Ta2MnTe4 (C2/m, No. 12) was studied in DFT-r2SCAN, where its logarithmic volume derivative of the magnetic moment equals 0.22 and its bulk modulus of elasticity equals 62.0 GPa.